DFT results

## SiO2(101) (α-cristobalite, 4.9 single silanols/nm²), band of the bend of OH bonded to Si (one mode per cell) at the reacting site after the step O-Hf(C5H5)(NMe2)(OH)* + H2O → O-Hf(C5H5)(OH)2* + HNMe2 (earlier: HfCp(NMe2)3 binds at O-H and loses NMe2 as HNMe2, then H2O replaces the grafted group's NMe2 with OH, releasing HNMe2), supercell cross-section 1.6 nm²
DFT (PBEsol) results
remark: such values missed their lab check in r2SCAN+rVV10; the product may have lower forms
harmonic vibrational frequency: 1112 cm^-1